MACE-MPA-0 (machine-learned potential) predicts that V3CrO8 in Cmmm, orthorhombic (+1.5% (001) biaxial strain) has an energy relative to the unstrained cell of 2.264 meV/atom and a mean in-plane stress, positive in tension of 2.453 GPa.